Calculated properties

| crystal | case | theory | thickness d from the bottommost to the topmost atom [angstrom] | ⟨d$_{NN}$⟩ (dopant site, 3-fold coordination) [angstrom] | relative change in area per atom [%] |
|---|---|---|---|---|---|
| Ga$_3$In$_3$S$_2$Se$_4$ | substitutional Cl impurity at the S site (next to 2 Ga and 1 In) in a sheet, 25% Cl doping | DFT (PBEsol) | 5.211 | 2.628 | 2.296 |